Relaxed structures from a DFT study of interstitial Ta in YAl3N4 (Cm)

They can include metastable forms and reference structures, such as a clean host or a free molecule. Learned potentials proposed many of the starting structures, and made any amorphous part.

A periodic cell (Al27N36TaY9, charge -1), relaxed in HSE06 with forces of up to 0.14 eV/Å left:
73
Lattice="0 -9.8123 0 9.1326 0 5.0285 -8.6343 -4.9061 5.0669" pbc="T T T"
N 0.107 -8.151 1.411
N 0.027 -4.92 1.38
N 0.106 -1.647 1.409
N 2.617 -6.527 1.475
N 2.6 -3.281 1.47
Al 1.75 -4.911 2.117
Al 1.849 -8.144 2.168
Al 1.847 -1.653 2.169
N -3.101 -11.264 2.364
N -3.098 -8.364 2.367
Al -4.057 -6.589 2.427
N -3.112 -4.901 2.366
Al -4.069 -3.22 2.417
Al -1.148 -11.42 2.745
Al -1.253 -4.912 2.715
Al -1.139 -8.203 2.754
N 4.58 -8.136 2.976
N 4.579 -1.672 2.966
N 4.553 -4.905 3.096
N -0.95 -3.256 3.631
N -0.856 -9.814 3.663
N -0.965 -6.559 3.651
Al 6.253 -7.987 3.792
Al 6.258 -1.769 3.791
N 1.529 -4.904 4.036
N 1.575 -8.164 4.056
N 1.581 -1.635 4.056
N -4.769 -13.021 4.206
N -4.756 -6.601 4.218
N -4.967 -9.81 4.301
Al 0.662 -6.537 4.547
Al -5.524 -4.905 4.501
Al 0.666 -3.265 4.543
Al 0.716 -9.808 4.597
Al -5.759 -8.156 4.646
Al -5.761 -11.466 4.651
Y -2.746 -9.818 4.746
Y -2.664 -6.584 5.026
Y -2.667 -3.271 4.981
Y 3.632 -8.261 5.079
Y 8.817 -6.556 5.066
Y 3.527 -4.912 5.066
Y 8.85 -3.259 5.085
Y 3.638 -1.55 5.075
Y -8.318 -4.899 5.17
Ta 6.574 -9.786 5.65
N -2.529 -11.342 6.252
N -2.512 -8.335 6.315
N 3.517 -6.599 6.424
N -5.992 -4.901 6.443
N -2.436 -4.913 6.367
N 3.508 -3.216 6.412
N 0.217 -9.805 6.487
N 3.221 -9.817 6.536
N 0.27 -6.517 6.468
N 0.266 -3.277 6.465
Al -0.679 -11.474 6.876
Al -0.645 -8.13 6.906
Al -0.663 -4.894 7.016
Al -4.244 -11.423 7.188
Al -4.268 -8.203 7.198
Al -4.165 -4.901 7.23
Al 1.975 -6.567 7.501
Al 1.971 -3.24 7.499
Al 1.784 -9.817 7.63
Al 4.716 -9.815 7.582
Al -2.27 -9.764 8.031
N 2.073 -4.906 8.39
N 1.813 -11.497 8.596
N -1.413 -11.327 8.596
N -1.388 -8.229 8.632
N 1.817 -8.128 8.587
N -1.222 -4.878 8.901

A periodic cell (Al27N36TaY9, charge -2, net moment 1 μB), relaxed in HSE06 with forces of up to 0.12 eV/Å left:
73
Lattice="0 -9.8123 0 9.1326 0 5.0285 -8.6343 -4.9061 5.0669" pbc="T T T"
N -0.258 -7.912 1.361
N 0.253 -4.859 1.372
N 0.266 -1.489 1.382
N 2.841 -3.243 2.325
Al 1.235 -7.704 2.403
Al 1.798 -4.839 2.402
Al 1.835 -1.602 2.386
Al -1.285 -11.39 2.476
N 3.109 -9.949 2.502
N 2.83 -6.532 2.48
Al -1.304 -4.89 2.48
Al -1.562 -8.099 2.587
Al 4.816 -6.55 2.675
Al 4.739 -3.278 2.665
Al -5.43 -8.253 3.346
N -1.246 -3.221 3.405
N -1.397 -9.787 3.499
N 5.087 -8.167 3.608
N -4.68 -6.601 3.569
N -1.472 -6.438 3.605
N 5.021 -4.901 3.552
N 5.114 -1.703 3.627
N -4.664 -9.898 3.656
N -4.513 -3.306 3.687
Al -5.59 -11.591 3.898
Al -5.578 -4.938 3.886
N 1.099 -11.365 4.145
N 0.895 -8.086 4.158
N 1.055 -4.891 4.163
Al 6.582 -4.89 4.51
Al 0.291 -3.216 4.534
Al 0.178 -9.77 4.561
Y 3.126 -8.203 4.606
Al 6.635 -8.145 4.615
Al 6.664 -1.652 4.574
Al 0.114 -6.457 4.678
Y 3.217 -4.94 4.805
Y 3.262 -1.631 4.801
Y -8.345 -11.355 4.963
Y -8.221 -14.494 5.146
Y -2.933 -9.822 5.075
Y -8.3 -8.075 5.087
Y -2.687 -3.333 5.11
Y -3.083 -6.474 5.161
N 3.386 -9.752 6.146
N 3.359 -6.634 6.113
Ta -5.456 -13.501 6.21
N 3.445 -3.288 6.174
N -2.553 -11.437 6.391
N -2.615 -8.161 6.389
N 6.155 -4.918 6.416
N 6.179 -1.65 6.45
N -0.026 -9.781 6.484
N 6.012 -8.192 6.502
N -2.365 -4.949 6.473
N 0.017 -3.237 6.458
N 0.028 -6.571 6.566
Al 5.112 -6.517 6.83
Al 5.142 -9.895 6.863
Al 5.189 -3.287 6.915
Al -0.839 -11.431 7.139
Al 1.772 -9.832 7.15
Al -0.885 -8.164 7.154
Al 1.806 -6.572 7.196
Al -0.69 -4.903 7.233
Al 1.819 -3.28 7.155
Al -3.529 -4.95 7.872
N 1.918 -11.449 8.039
N 1.871 -4.927 8.069
N 1.924 -8.227 8.183
N -1.193 -11.419 9.024
N -1.112 -8.192 9.083
N -1.137 -4.887 9.124

A periodic cell (Al27N36TaY9, charge -3), relaxed in HSE06:
73
Lattice="0 -9.8123 0 9.1326 0 5.0285 -8.6343 -4.9061 5.0669" pbc="T T T"
N 0.151 -4.84 1.021
N 0.155 -8.159 1.132
N 0.202 -1.433 1.259
Al 1.986 -8.014 1.701
Al 2.119 -1.674 1.685
Al 1.903 -4.846 1.753
Al -1.51 -7.997 2.062
Al -1.418 -4.849 2.107
Al -1.535 -1.638 2.091
Al 4.511 -6.521 2.489
N -1.474 -9.702 2.899
N -1.306 -6.447 3.049
N -1.266 -3.214 3.041
Ta 0.497 -9.784 3.15
N 1.313 -7.993 3.45
N 1.556 -1.706 3.42
N 4.594 -1.653 3.367
N 4.441 -8.163 3.5
N 4.529 -4.88 3.466
N 1.308 -4.781 3.512
Al 0.451 -3.136 3.801
Al 0.358 -6.381 3.942
N -4.316 -9.806 4.003
N -4.404 -6.52 3.986
N -4.343 -3.245 4.008
N 6.844 -9.798 4.168
N 6.873 -6.545 4.198
N 6.959 -3.308 4.175
Al -5.229 -11.415 4.496
Al -5.242 -8.192 4.454
Al -5.266 -4.866 4.496
Al 6.113 -1.657 4.507
Al 6.013 -8.17 4.582
Al 6.081 -4.899 4.581
Y -2.302 -9.852 5.029
Y -2.404 -6.532 5.036
Y 2.934 -4.902 5.023
Y -2.337 -3.251 5.039
Y 3.121 -11.408 5.083
Y 2.812 -8.227 5.096
Al 0.463 -10.63 5.617
N -5.649 -8.193 6.328
N -5.701 -11.356 6.378
N 3.457 -9.774 6.446
N -2.487 -8.202 6.405
N 3.252 -6.541 6.372
N -2.54 -4.89 6.425
N -5.697 -4.838 6.412
N 3.288 -3.293 6.384
N 5.845 -1.661 6.436
N -2.632 -11.48 6.465
N 5.85 -8.09 6.479
N 5.866 -4.88 6.493
Al 5.141 -9.767 7.147
Al 4.977 -6.498 7.112
Al 5.002 -3.279 7.129
N 0.027 -9.911 7.377
Al -4.049 -14.685 7.54
Al -1.115 -11.593 7.524
Al -4.032 -8.195 7.485
Al -0.968 -8.183 7.48
Al -1.001 -4.953 7.471
N 0.033 -13.136 7.712
Al 1.948 -13.059 7.67
Al 2.096 -9.842 7.698
Al 1.972 -6.522 7.712
N 0.066 -6.564 7.751
N 2.305 -11.452 8.615
N 2.268 -8.198 8.597
N 2.291 -4.883 8.605
Y 0.448 -11.412 9.786
Y 0.416 -4.823 9.75
Y 0.491 -8.005 9.88

A periodic cell (Al27N36TaY9, charge +5), relaxed in DD-RSH-CAM:
73
Lattice="0 -9.8123 0 9.1326 0 5.0285 -8.6343 -4.9061 5.0669" pbc="T T T"
Y 0.07 -6.653 0.177
Y 0.07 -3.118 0.177
N -0.258 -4.886 1.247
N 0.079 -8.335 1.539
N 0.077 -1.435 1.534
Al 1.95 -8.052 1.978
Al 1.421 -4.882 2.014
Al 1.947 -1.71 1.977
Al -1.508 -11.459 2.508
Al -1.509 -8.118 2.511
Al -1.512 -4.883 2.571
Al 0.514 -9.785 3.207
N 4.92 -8.169 3.443
N 4.922 -1.597 3.442
N -1.309 -6.535 3.501
N 5.064 -4.883 3.481
N -1.31 -3.229 3.498
N -1.35 -9.789 3.558
N 1.357 -8.121 3.792
N 1.216 -4.879 3.849
N 1.356 -1.633 3.792
N -4.73 -13.028 3.874
N -4.865 -9.787 3.936
N -4.732 -6.545 3.875
Al -5.749 -11.485 4.205
Al -5.75 -8.09 4.206
Al 0.374 -6.54 4.404
Al -5.524 -4.88 4.391
Al 0.374 -3.22 4.402
Al 6.41 -8.317 4.632
Al 6.411 -1.447 4.632
Y 3.26 -4.885 4.8
Al 6.572 -4.883 4.77
Y 3.238 -8.179 4.925
Y 3.241 -1.59 4.923
Y -8.521 -4.883 5.041
Y -2.831 -12.961 5.055
Y -2.833 -6.613 5.056
Ta -1.443 -9.788 5.533
N -6.272 -11.325 6.157
Y -4.512 -9.789 6.175
N -6.272 -8.251 6.159
N 3.356 -6.487 6.202
N 3.355 -3.282 6.201
N -2.498 -11.166 6.254
N 3.367 -9.792 6.327
N -2.501 -8.411 6.251
N -2.531 -4.881 6.288
N 0.168 -6.466 6.438
N 0.167 -3.295 6.437
N 5.988 -11.404 6.534
N 5.989 -8.172 6.536
N -5.778 -4.882 6.494
N 5.968 -4.882 6.576
N 0.108 -9.787 6.719
Al 4.988 -6.508 7.069
Al -0.838 -4.881 7.056
Al 4.987 -3.256 7.069
Al 5.01 -9.788 7.177
Al 1.926 -6.384 7.321
Al 1.925 -3.381 7.32
Al 1.937 -9.789 7.414
Al -0.158 -11.558 7.452
Al -0.156 -8.017 7.452
Al -3.914 -4.883 7.49
Al -2.96 -11.475 8.017
Al -2.959 -8.103 8.015
N 1.691 -11.496 8.273
N 1.691 -8.081 8.273
N 2.027 -4.882 8.411
N -1.366 -11.511 9.027
N -1.365 -8.067 9.027
N -1.294 -4.882 9.023

A periodic cell (Al27N36TaY9, charge +4, net moment 1 μB), relaxed in DD-RSH-CAM with forces of up to 0.14 eV/Å left:
73
Lattice="0 -9.8123 0 9.1326 0 5.0285 -8.6343 -4.9061 5.0669" pbc="T T T"
Y 0.07 -6.644 0.148
Y 0.07 -3.127 0.143
N -0.24 -4.886 1.241
N 0.081 -8.332 1.525
N 0.076 -1.441 1.515
Al 1.954 -8.029 1.967
Al 1.483 -4.882 1.972
Al 1.948 -1.733 1.963
Al -1.509 -11.466 2.495
Al -1.511 -8.114 2.499
Al -1.498 -4.884 2.559
Al 0.514 -9.783 3.156
N -1.351 -9.791 3.51
N 4.899 -8.185 3.467
N -1.318 -6.535 3.499
N 5.058 -4.883 3.484
N -1.319 -3.233 3.497
N 4.9 -1.581 3.467
N 1.349 -8.12 3.781
N 1.215 -4.878 3.822
N 1.346 -1.632 3.778
N -4.726 -13.028 3.883
N -4.836 -9.786 3.938
N -4.726 -6.544 3.885
N 7.236 -6.614 3.992
N 7.237 -3.152 3.991
Al -5.74 -11.472 4.228
Al -5.74 -8.101 4.229
Al 0.372 -6.532 4.388
Al -5.524 -4.88 4.389
Al 0.372 -3.227 4.386
Al 6.398 -8.318 4.647
Al 6.399 -1.446 4.647
Y 3.246 -4.884 4.793
Al 6.56 -4.883 4.779
Y 3.216 -8.183 4.939
Y 3.216 -1.584 4.936
Y -8.525 -4.886 5.03
Y -2.827 -12.946 5.08
Y -2.828 -6.628 5.081
Ta -1.403 -9.788 5.49
N -6.269 -11.318 6.143
N -6.269 -8.258 6.145
Y -4.35 -9.789 6.156
N 3.349 -6.482 6.206
N 3.347 -3.285 6.204
N -2.316 -11.241 6.34
N 3.352 -9.791 6.34
N -2.318 -8.334 6.339
N -2.546 -4.881 6.299
N 0.172 -6.452 6.428
N 0.172 -3.309 6.428
N 5.979 -11.404 6.539
N 5.98 -8.172 6.541
N -5.787 -4.881 6.5
N 5.963 -4.881 6.585
N 0.122 -9.787 6.738
Al -0.839 -4.881 7.05
Al 4.98 -6.506 7.079
Al 4.979 -3.256 7.077
Al 5 -9.789 7.185
Al 1.91 -6.404 7.332
Al 1.909 -3.362 7.331
Al -0.296 -11.556 7.382
Al 1.905 -9.79 7.427
Al -0.296 -8.019 7.38
Al -3.935 -4.884 7.499
Al -2.989 -11.492 8.034
Al -2.989 -8.086 8.034
N 1.706 -11.5 8.281
N 1.708 -8.08 8.278
N 2.028 -4.883 8.407
N -1.304 -4.881 9.027

A periodic cell (Al27N36TaY9, charge +3), relaxed in DD-RSH-CAM:
73
Lattice="0 -9.8123 0 9.1326 0 5.0285 -8.6343 -4.9061 5.0669" pbc="T T T"
Y 0.198 -6.721 0.149
Y 0.164 -3.264 0.131
N -0.805 -8.531 0.903
N 0.064 -4.957 1.328
N 0.205 -1.409 1.384
Al 0.306 -9.44 2.092
Al 1.776 -4.929 2.065
Al 2.011 -1.661 2.077
Ta 2.62 -8.228 2.184
Al -1.703 -8.074 2.493
Al -1.337 -4.894 2.514
Al -1.354 -1.649 2.469
N 4.496 -8.145 3.219
N -1.037 -9.692 3.425
N 4.758 -1.685 3.445
N -1.192 -6.574 3.462
N 4.928 -4.879 3.536
N -1.209 -3.222 3.465
N 6.894 -9.795 3.819
N -4.68 -13.046 3.925
N 1.327 -11.372 3.932
N 1.268 -4.9 3.908
N -4.572 -9.827 4.039
N 7.161 -6.576 4.002
N -4.636 -6.523 3.972
N 1.512 -8.137 4.147
N 7.375 -3.176 4.064
Al -5.576 -11.424 4.352
Al -5.535 -4.897 4.399
Al 0.428 -3.224 4.429
Al -5.479 -8.173 4.464
Al 0.468 -6.561 4.47
Al 6.273 -1.724 4.561
Al 0.564 -9.728 4.676
Al 6.467 -4.813 4.657
Al 6.746 -8.23 4.933
Y 3.236 -4.862 4.939
Y 3.234 -11.404 5.029
Y -2.779 -13.011 5.059
Y -2.583 -9.817 5.101
Y -2.735 -6.532 5.081
Y 3.488 -8.134 5.201
N -6.197 -11.506 6.23
N -5.74 -4.991 6.325
N -2.42 -4.856 6.28
N 3.412 -3.252 6.31
N -2.305 -11.441 6.411
N 3.342 -9.842 6.442
N -2.499 -8.177 6.426
N 3.367 -6.391 6.364
N -5.832 -8.235 6.536
N 0.243 -3.248 6.456
N 6.052 -11.412 6.553
N 0.161 -9.746 6.569
N 5.767 -8.126 6.626
N 0.153 -6.508 6.556
N 6.067 -4.866 6.593
Al -0.729 -4.839 6.881
Al -0.612 -11.447 7.142
Al 5.056 -3.257 7.132
Al 4.992 -9.847 7.215
Al -0.811 -8.119 7.211
Al 4.99 -6.414 7.185
Al 1.932 -6.519 7.446
Al 1.96 -3.248 7.436
Al 1.872 -9.76 7.521
Al -3.957 -8.224 7.544
Al -3.342 -4.899 7.839
Al -3.153 -11.458 7.995
N 1.903 -11.424 8.418
N 2.008 -4.854 8.429
N 2.02 -8.121 8.508
Y 0.281 -5.238 9.604

A periodic cell (Al27N36TaY9, charge +2, net moment 1 μB), relaxed in DD-RSH-CAM with forces of up to 0.29 eV/Å left:
73
Lattice="0 -9.8123 0 9.1326 0 5.0285 -8.6343 -4.9061 5.0669" pbc="T T T"
Y 0.125 -3.142 0.12
Y 0.236 -6.622 0.182
N -0.842 -8.312 1.106
N 0.052 -4.843 1.343
N 0.179 -1.304 1.448
Ta 2.704 -8.226 1.888
Al 1.795 -4.862 2.045
Al 1.977 -1.624 2.058
Al 0.316 -9.161 2.319
Al -1.365 -11.392 2.502
Al -1.374 -4.857 2.514
Al -1.836 -8.011 2.584
N 4.563 -8.158 3.177
N -1.125 -9.684 3.503
N -1.302 -6.5 3.528
N 4.928 -4.881 3.526
N -1.238 -3.19 3.479
N 4.89 -1.646 3.475
N -4.665 -13.047 3.943
N 7.104 -9.779 3.916
N 1.291 -8.281 3.855
N -4.657 -6.547 3.886
N 1.26 -4.925 3.9
N 1.326 -11.4 3.951
N -4.628 -9.812 3.96
N 7.177 -6.571 4.007
Al -5.599 -11.413 4.327
Al -5.541 -4.922 4.312
Al -5.509 -8.17 4.426
Al 0.383 -6.563 4.432
Al 0.415 -3.247 4.428
Al 6.473 -4.814 4.644
Al 6.41 -1.692 4.594
Al 0.475 -9.845 4.723
Y 3.234 -4.865 4.926
Y 3.288 -8.175 4.979
Al 6.787 -8.188 5.007
Y 3.287 -1.61 4.977
Y -2.757 -13.041 5.119
Y -2.7 -9.833 5.112
Y -2.837 -6.488 5.153
N -6.154 -11.327 6.187
N 3.313 -6.492 6.239
N -5.716 -5.11 6.22
N 3.296 -9.817 6.339
N 3.451 -3.245 6.293
N -2.272 -11.435 6.411
N -2.503 -8.182 6.407
N -2.301 -4.861 6.352
N 0.269 -3.264 6.44
N 0.173 -6.589 6.462
N 6.054 -11.397 6.555
N 0.162 -9.769 6.585
N -5.811 -8.181 6.554
N 5.71 -8.132 6.608
N 6.038 -4.874 6.568
Al -0.61 -4.896 6.956
Al 4.942 -9.815 7.148
Al 4.925 -6.455 7.104
Al 5.084 -3.243 7.133
Al -0.592 -11.472 7.169
Al -0.812 -8.151 7.19
Al 1.905 -6.578 7.392
Al 1.979 -3.25 7.388
Al 1.877 -9.774 7.501
Al -3.917 -8.193 7.576
Al -3.183 -4.861 7.921
Al -3.13 -11.466 7.994
N 2.033 -4.918 8.275
N 1.893 -11.446 8.374
N 1.991 -8.15 8.499
N -1.264 -8.134 9.106
Y 0.565 -4.888 9.832

A periodic cell (Al27N36TaY9, net moment 1 μB), relaxed in DD-RSH-CAM with forces of up to 0.19 eV/Å left:
73
Lattice="0 -9.8123 0 9.1326 0 5.0285 -8.6343 -4.9061 5.0669" pbc="T T T"
N 0.168 -1.652 1.287
N 0.345 -8.113 1.453
N 0.344 -4.998 1.451
Al 2.299 -8.295 1.69
Al 2.301 -4.816 1.687
Al 1.877 -1.651 2.034
Al -1.336 -1.653 2.417
Al -1.33 -8.231 2.478
Al -1.332 -4.885 2.477
Ta 0.967 -6.552 2.807
N -1.234 -9.865 3.417
N 4.742 -8.221 3.368
N 4.743 -4.897 3.369
N -1.234 -3.253 3.417
N 4.752 -1.653 3.42
N -1.187 -6.559 3.466
N -4.591 -9.795 3.835
N -4.664 -6.552 3.781
N -4.591 -3.312 3.835
N 1.284 -1.65 3.948
N 7.184 -9.799 4.015
N 7.189 -6.556 3.968
N 7.186 -3.315 4.011
Al -5.479 -11.46 4.215
Al -5.492 -8.174 4.308
Al -5.493 -4.934 4.31
Al 6.303 -8.18 4.474
N 0.844 -8.064 4.494
N 0.841 -5.052 4.496
Al 6.303 -4.933 4.474
Al 6.338 -1.651 4.486
Al 0.298 -9.822 4.581
Al 0.297 -3.292 4.581
Y 3.025 -8.145 4.822
Y 3.023 -4.966 4.822
Y -2.73 -9.826 5.037
Y -2.837 -6.56 4.976
Y -2.732 -3.292 5.037
Y 3.234 -1.651 5.017
Y -8.616 -14.663 5.075
Y -8.616 -8.263 5.071
Al 0.121 -6.559 5.184
N -5.71 -11.463 6.146
N 3.333 -9.755 6.269
N -2.505 -8.154 6.339
N 3.311 -6.555 6.259
N -2.507 -4.965 6.339
N 3.332 -3.357 6.271
N -2.579 -11.465 6.364
N -5.645 -8.07 6.354
N -5.649 -5.042 6.356
N 6.078 -8.177 6.474
N 6.078 -4.935 6.474
N 6.003 -1.651 6.45
N 0.036 -13.053 6.609
N 0.035 -9.873 6.607
Al 5.05 -9.782 7.014
N 0.024 -6.556 6.993
Al 5.032 -6.555 6.982
Al 5.048 -3.329 7.015
Al -0.914 -11.463 7.175
Al -0.895 -8.234 7.25
Al -0.896 -4.88 7.251
Al 1.862 -9.809 7.409
Al 1.862 -3.305 7.411
Al -4.042 -11.465 7.501
Al -3.919 -8.157 7.505
Al 1.918 -6.556 7.529
Al -3.921 -4.961 7.505
N 2.021 -11.46 8.341
N 1.995 -8.219 8.478
N 1.994 -4.894 8.48
Y 0.548 -11.463 9.961

A periodic cell (Al27N36TaY9, charge -2, net moment 1 μB), relaxed in DD-RSH-CAM with forces of up to 0.10 eV/Å left:
73
Lattice="0 -9.8123 0 9.1326 0 5.0285 -8.6343 -4.9061 5.0669" pbc="T T T"
N -0.411 -8.12 1.393
N 0.23 -4.924 1.371
N 0.271 -1.559 1.359
Al 1.958 -1.596 2.18
N 2.856 -3.279 2.277
Al 1.811 -4.878 2.362
Al -1.293 -11.395 2.464
Al 1.014 -8.182 2.482
Al -1.291 -4.909 2.511
Al -1.699 -8.139 2.608
N 3.039 -6.386 2.586
Al 4.737 -3.261 2.643
Al 5.067 -6.497 2.795
Al -5.418 -8.219 3.434
N -1.211 -3.214 3.408
N 4.982 -8.248 3.506
N 4.968 -1.59 3.507
N -4.633 -9.841 3.597
N -1.439 -9.839 3.565
N -4.651 -6.592 3.608
N -1.468 -6.471 3.597
N 5.074 -4.831 3.612
N -4.534 -3.36 3.788
Al -5.562 -11.48 4.03
N 1.196 -11.314 4.043
N 1.055 -4.904 4.124
Al -5.471 -4.977 4.175
N 0.832 -8.119 4.274
Al 0.351 -3.209 4.503
Al 6.547 -1.612 4.5
Al 0.157 -9.817 4.635
Al 6.55 -8.209 4.579
Al 6.605 -4.862 4.575
Y 3.076 -8.143 4.655
Al 0.117 -6.455 4.679
Y 3.212 -4.925 4.77
Y 3.245 -1.668 4.881
Y -8.359 -14.589 5.116
Y -2.666 -13.054 5.08
Y -8.333 -11.494 5.08
Y -3.013 -9.861 5.142
Y -8.361 -8.148 5.076
Y -3.048 -6.497 5.165
N 3.337 -9.747 6.122
N 3.334 -6.573 6.126
N -5.284 -5.201 6.2
N 3.444 -3.319 6.221
Ta -5.512 -12.744 6.348
N -2.413 -11.429 6.444
N -2.581 -8.178 6.402
N -2.35 -4.89 6.375
N 6.119 -1.642 6.418
N 5.911 -8.171 6.459
N 6.164 -4.904 6.467
N 0.136 -3.256 6.485
N 0.032 -9.795 6.551
N 0.064 -6.522 6.6
Al 5.079 -9.868 6.841
Al 5.074 -6.475 6.857
Al 5.154 -3.315 6.983
Al -0.73 -11.45 7.194
Al 1.811 -9.826 7.22
Al -0.858 -8.159 7.16
Al -0.734 -4.881 7.193
Al 1.844 -6.522 7.281
Al 1.911 -3.307 7.297
Al -3.723 -4.93 7.562
N 1.939 -11.439 8.128
N 1.945 -8.198 8.223
N 2.015 -4.944 8.288
N -1.252 -11.457 9.065
N -1.167 -8.137 9.076
N -1.18 -4.898 9.077

A periodic cell (Al27N36TaY9, charge -3), relaxed in DD-RSH-CAM with forces of up to 0.14 eV/Å left:
73
Lattice="0 -9.8123 0 9.1326 0 5.0285 -8.6343 -4.9061 5.0669" pbc="T T T"
N -0.529 -8.169 1.325
N 0.123 -4.953 1.334
N 0.264 -1.52 1.387
Al 2.029 -1.602 2.049
Al 1.863 -5.118 2.139
Al -1.326 -11.385 2.444
Al 0.947 -8.081 2.371
Al -1.334 -4.926 2.487
Al -1.731 -8.162 2.612
N 3.243 -6.35 2.737
Al 5.213 -6.496 2.895
N -1.205 -3.216 3.385
N 4.999 -8.3 3.514
N 4.901 -1.634 3.452
N -1.428 -9.87 3.579
N -1.443 -6.483 3.583
N 5.089 -4.73 3.581
N -4.686 -9.796 3.707
N -4.727 -6.578 3.728
N -4.521 -3.322 3.819
N 1.312 -11.382 3.964
N 1.115 -4.917 3.991
Al -5.601 -11.461 4.11
Al -5.527 -8.206 4.192
N 0.836 -8.145 4.188
Al -5.507 -4.894 4.281
Al 0.398 -3.243 4.422
Al 6.499 -1.616 4.481
Al 0.211 -9.84 4.591
Al 6.545 -8.24 4.63
Y 3.068 -8.12 4.622
Al 0.166 -6.465 4.636
Al 6.582 -4.817 4.605
Y 3.226 -4.944 4.74
Y 3.289 -1.643 4.961
Y -8.384 -14.608 5.086
Y -2.643 -13.045 5.067
Y -8.342 -11.529 5.062
Y -8.424 -8.141 5.148
Y -3.006 -6.482 5.142
Y -2.989 -9.884 5.166
N 3.307 -9.707 6.127
N 3.308 -6.566 6.117
N 3.439 -3.338 6.229
N -5.285 -5.177 6.296
Ta -5.535 -12.628 6.422
N -2.508 -8.167 6.354
N -2.341 -4.883 6.365
N 0.165 -3.272 6.444
N 6.053 -1.608 6.421
N -2.375 -11.45 6.451
N 0.09 -9.791 6.531
N 5.874 -8.16 6.5
N 6.101 -4.916 6.498
N -5.746 -8.237 6.604
N 0.119 -6.532 6.575
Al 4.974 -9.762 6.946
Al 4.969 -6.539 6.957
Al 5.125 -3.31 7.011
Al -0.814 -8.155 7.147
Al -0.684 -11.451 7.173
Al -0.714 -4.896 7.17
Al 1.865 -9.767 7.289
Al 1.909 -6.559 7.345
Al 1.925 -3.316 7.303
Al -3.737 -4.943 7.539
Al -3.883 -8.166 7.58
N 1.939 -11.432 8.112
N 2.025 -4.942 8.292
N 1.971 -8.19 8.364
N -1.354 -11.447 9.037
N -1.213 -4.923 9.047
N -1.184 -8.111 9.065

A periodic cell (Al27N36TaY9, charge +1, net moment 2 μB), relaxed in DD-RSH-CAM:
73
Lattice="0 -9.8123 0 9.1326 0 5.0285 -8.6343 -4.9061 5.0669" pbc="T T T"
Y 0.009 -3.345 0.006
N 0.164 -1.651 1.286
N 0.353 -8.114 1.429
N 0.343 -5.002 1.433
Al 2.256 -8.317 1.564
Al 2.282 -4.795 1.681
Al 1.866 -1.654 2.043
Al -1.333 -1.65 2.419
Al -1.332 -8.23 2.458
Al -1.337 -4.876 2.462
Ta 0.982 -6.547 2.8
N -1.219 -9.847 3.408
N 4.698 -8.215 3.357
N -1.154 -6.557 3.426
N 4.716 -4.897 3.358
N -1.227 -3.256 3.413
N 4.739 -1.652 3.427
N -4.638 -6.557 3.798
N -4.603 -9.809 3.866
N 7.153 -6.557 3.948
N -4.61 -3.308 3.856
N 1.283 -1.651 3.946
N 7.167 -9.796 4.003
N 7.177 -3.317 4.012
Al -5.488 -11.464 4.247
Al -5.485 -8.168 4.323
Al -5.488 -4.951 4.311
N 0.929 -8.064 4.425
Al 6.28 -8.185 4.461
N 0.871 -5.048 4.473
Al 6.283 -4.927 4.469
Al 6.326 -1.652 4.489
Al 0.321 -9.821 4.562
Al 0.305 -3.289 4.575
Y 3.037 -4.95 4.848
Y 3.073 -8.157 4.891
Y -2.718 -9.822 5.027
Y 9.124 -9.778 5.027
Y -2.788 -6.557 4.961
Y -2.73 -3.294 5.025
Y 3.225 -1.651 5.025
Al 0.18 -6.566 5.179
N -5.721 -11.482 6.238
N -2.564 -11.465 6.345
N 3.336 -9.764 6.299
N -2.508 -8.154 6.334
N 3.309 -6.543 6.28
N -2.518 -4.961 6.335
N 3.327 -3.354 6.289
N -5.653 -8.062 6.362
N -5.658 -5.053 6.369
N 6.067 -8.181 6.467
N 6.071 -4.929 6.474
N 6.002 -1.65 6.461
N 0.044 -13.057 6.605
N 0.047 -9.861 6.591
Al 5.052 -9.798 7.037
N 0.02 -6.564 6.977
Al 5.038 -6.55 6.992
Al 5.044 -3.32 7.029
Al -0.905 -11.461 7.157
Al -0.906 -4.877 7.242
Al -0.906 -8.24 7.254
Al 1.862 -9.807 7.432
Al 1.86 -3.304 7.431
Al -3.979 -11.462 7.506
Al -3.926 -8.148 7.496
Al 1.917 -6.556 7.546
Al -3.934 -4.967 7.497
N 2.004 -11.456 8.384
N 1.996 -8.213 8.492
N 1.988 -4.899 8.496
Y 0.496 -11.464 9.961
